- Ni3PdInBi [P-6m2, no. 187]: PET-OMat-S (machine-learned potential) (remark: without LO-TO splitting) highest optical phonon frequency at Γ 198 cm⁻¹
- Ti4TaAl5 [P4/mmm, no. 123]: DFT-r2SCAN a-axis lattice constant 2.812 Å, c 20.43 Å, crystal density 5.214 g/cm3, average nearest-neighbor distance 2.812 Å, shortest Ta–X distance (X in the first shell) 2.812 Å, distance from tantalum to the furthest atom in its first coordination sphere 2.883 Å